Computed values

- stishovite (silicon(IV) oxide) (No. 136), (001)-oriented surface, film thickness 4.0 Å: PBE (remark: doubtful: it includes the strain energy of another functional's geometry) surface formation energy 2.87 J m-2; vs measured: SiO2 (phase not stated): mean surface energy = 0.287 J/m² (surface free energy in vacuo)
- monoclinic Cd$_{3}$ZnS$_{2}$Se$_{2}$(010) (No. 8), film thickness 6.3 Å: CHGNet 0.3.0 (machine-learned potential) surface formation energy 0.19 J m-2
- 3R-molybdenum(IV) selenide (No. 160), 2D form, 1-layer: PET-OMat-S+D3(BJ) (machine-learned potential) enthalpy of formation -0.58 eV/atom
- theta-aluminum(III) oxide(110), film thickness 5.7 Å: LDA (remark: doubtful: it includes the strain energy of another functional's geometry) surface formation energy 1.81 J m-2; vs measured: Al2O3 (phase not stated): mean surface energy = 0.905 J/m² (polycrystal)